Calculated properties

rhombohedral BiFeO3, In_{Fe}, 1 in 8
functional: PBEsol
net spin magnetization integrated over the cell: 5 μ_B
maximum site-projected spin moment: 3.622 μ_B

Pb2Cd2S3Se [R-3m], Te_{Se}, 1 in 4
functional: PET-OMAD-S (machine-learned potential)
substitution energy E_sub: 0.61 eV

CdZnO2 [Pna21], (010) surface, 6.9 Å film
functional: HSE06
computed E_g^dir: 2.285 eV

PdNiGe [P4/nmm], Fe substituting for Ni, 25% Fe
functional: r²SCAN
unit cell dimension a: 3.616 angstrom
lattice parameter c: 6.278 angstrom
doped-site bond distance d_avg, averaged over the 12 nearest neighbours: 2.618 angstrom
relative change in mean atomic volume: 1.401 %

B2 RuSi, W_{Si}, 1 in 16
functional: r²SCAN
density of states within about 0.4 eV of the Fermi energy: 0.368 states/eV per atom

Sc3RuAl3Sn2 [P-62m]
functional: rev-vdW-DF2
density of states within about 0.4 eV of the Fermi energy: 0.369 states/eV per atom

WPdSi [Pnma]
functional: AM05
computed band gap: 0.00 eV

RbKAuSb [P21/m], V_{K} (q = 0), 32-atom cell, from the pure elements
functional: PBEsol
remark: doubtful
formation energy E_f: 1.51 eV

Rh2Zn4GeSi [P-6m2], (11-20) face, 6.1 Å film
functional: HSE06
work function: 4.72 eV

Ti2VSe6 [C2/m], atomically thin sheet, 1 layer
functional: HISS
computed band gap: 0.00 eV

CrMnRh6 [P4/mmm], Mg substituting for Mn, 1 in 4
functional: r²SCAN
density of states within about 0.4 eV of the Fermi energy: 1.065 states/eV per atom
spin polarization near E_F: 26.10 %
net spin magnetization integrated over the cell: 15.31 μ_B
maximum site-projected spin moment: 3.821 μ_B

Sn2As2Te5 [P-3m1], I substituting for Te (next to 3 As), 1 in 20
functional: LDA
remark: doubtful: it includes the strain energy of another functional's geometry
substitution energy E_sub: -0.19 eV

ordered Cd0.25Zn0.75S [P-4m2], Ga_{Zn} (site 1 of 2), 1 in 12
functional: PBEsol
substitution energy E_sub: 1.35 eV

WMo2S6, Cr_{W} in a sheet, 1 in 4
functional: r²SCAN
unit cell dimension a: 5.497 angstrom
thickness t measured between outermost atomic centres: 3.118 angstrom
doped-site bond distance d_avg, averaged over the 6 nearest neighbours: 2.318 angstrom
relative variation of the area per atom: -0.645 %

Cu3Al [Pmmn], Ag substituting for Cu (site 2 of 2), 1 in 24
functional: PBEsol
density of states within about 0.4 eV of the Fermi energy: 0.305 states/eV per atom

Ta2Pd9Au [P4/mmm], neutral Pd vacancy (site 4 of 4), 24-atom cell
functional: PBEsol
density of states within about 0.4 eV of the Fermi energy: 0.360 states/eV per atom